First-principles data

Ba1 Pd1 Zn2 in R-3m, no. 166
functional: DFT (PBEsol)
elastic constant C13: 25.39 GPa
elastic constant C33: 74.16 GPa
elastic constant C44: 10.27 GPa
Poisson's ratio (Hill average): 0.362
longitudinal speed of sound in a polycrystal: 3.381 km/s
transverse speed of sound in a polycrystal: 1.571 km/s

ordered Mg0.25Zn0.75S0.25Te0.75 in R3m, no. 160
functional: DFT (PBEsol)
elastic constant C13: 33.23 GPa
elastic constant C33: 95.56 GPa
elastic constant C44: 18.06 GPa
Poisson's ratio (Hill average): 0.315
longitudinal speed of sound in a polycrystal: 3.981 km/s
transverse speed of sound in a polycrystal: 2.069 km/s

ordered K0.5Na0.5LiTe in P4mm, no. 99
functional: DFT (PBEsol)
elastic constant C13: 16.53 GPa
elastic constant C33: 31.67 GPa
elastic constant C44: 9.95 GPa
Poisson's ratio (Hill average): 0.276
longitudinal speed of sound in a polycrystal: 3.380 km/s
transverse speed of sound in a polycrystal: 1.881 km/s

Ir3Zn in P4/mmm
functional: DFT (PBEsol)
elastic constant C13: 208.5 GPa
elastic constant C33: 358.2 GPa
elastic constant C44: 136.4 GPa
Drude plasma energy (mean over directions): 6.713 eV
Drude plasma energy (in the basal plane): 7.157 eV
Drude plasma energy (along c): 5.723 eV